{"formula": "indium chromium fluoride (In2CrF6)", "sg": "P-1, no. 2", "xc": "r2SCAN+U shifted to the HSE06 gap", "theoretical blueshift of the absorption onset from the bandgap [eV]": 0.20, "photon energy hν at the 10 per micron onset of direct absorption [eV]": 5.11, "589 nm absorption coefficient due to k-conserving transitions [per μm]": 0.00, "ideal solar cell efficiency η (thickness L = 0.5 μm, direct absorption) [%]": 7.7}
{"formula": "sodium ruthenium oxide (Na3RuO4)", "sg": "C2/m, no. 12", "xc": "r2SCAN shifted to the HSE06 gap", "theoretical blueshift of the absorption onset from the bandgap [eV]": 0.06, "photon energy hν at the 10 per micron onset of direct absorption [eV]": 2.95, "589 nm absorption coefficient due to k-conserving transitions [per μm]": 0.00, "ideal solar cell efficiency η (thickness L = 0.5 μm, direct absorption) [%]": 8.9}
{"formula": "cesium promethium terbium selenide (Cs4Pm3TbSe8)", "sg": "R-3m, no. 166", "xc": "r2SCAN+rVV10 shifted to the HSE06 gap", "remark": "4f levels left out", "theoretical blueshift of the absorption onset from the bandgap [eV]": 0.56, "photon energy hν at the 10 per micron onset of direct absorption [eV]": 3.23, "589 nm absorption coefficient due to k-conserving transitions [per μm]": 0.00, "ideal solar cell efficiency η (thickness L = 0.5 μm, direct absorption) [%]": 3.0}
{"formula": "cobalt vanadium oxide (CoV3O8)", "sg": "P1, no. 1", "xc": "r2SCAN+U shifted to the HSE06 gap", "theoretical blueshift of the absorption onset from the bandgap [eV]": 0.08, "photon energy hν at the 10 per micron onset of direct absorption [eV]": 2.60, "589 nm absorption coefficient due to k-conserving transitions [per μm]": 0.00, "ideal solar cell efficiency η (thickness L = 0.5 μm, direct absorption) [%]": 13.5}
{"formula": "RbSiSe3", "sg": "P-1, no. 2", "xc": "r2SCAN+rVV10 shifted to the HSE06 gap", "theoretical blueshift of the absorption onset from the bandgap [eV]": 0.19, "photon energy hν at the 10 per micron onset of direct absorption [eV]": 2.68, "589 nm absorption coefficient due to k-conserving transitions [per μm]": 0.00, "ideal solar cell efficiency η (thickness L = 0.5 μm, direct absorption) [%]": 10.5}
{"formula": "cesium lithium osmium chloride (CsLi2OsCl8)", "sg": "P-1, no. 2", "xc": "r2SCAN+rVV10 shifted to the HSE06 gap", "theoretical blueshift of the absorption onset from the bandgap [eV]": 0.01, "photon energy hν at the 10 per micron onset of direct absorption [eV]": 1.88, "589 nm absorption coefficient due to k-conserving transitions [per μm]": 19, "ideal solar cell efficiency η (thickness L = 0.5 μm, direct absorption) [%]": 29.1}
{"formula": "Sr-Zn-Bi compound Sr2ZnBi2", "sg": "Pbcm, no. 57", "xc": "r2SCAN+rVV10 shifted to the HSE06 gap", "theoretical blueshift of the absorption onset from the bandgap [eV]": 0.25, "photon energy hν at the 10 per micron onset of direct absorption [eV]": 1.59, "589 nm absorption coefficient due to k-conserving transitions [per μm]": 39, "ideal solar cell efficiency η (thickness L = 0.5 μm, direct absorption) [%]": 17.7}
{"formula": "potassium copper protactinium telluride (K2Cu2PaTe4)", "sg": "C2/m, no. 12", "xc": "r2SCAN+rVV10 shifted to the HSE06 gap", "theoretical blueshift of the absorption onset from the bandgap [eV]": 0.72, "photon energy hν at the 10 per micron onset of direct absorption [eV]": 2.43, "589 nm absorption coefficient due to k-conserving transitions [per μm]": 3.2, "ideal solar cell efficiency η (thickness L = 0.5 μm, direct absorption) [%]": 20.1}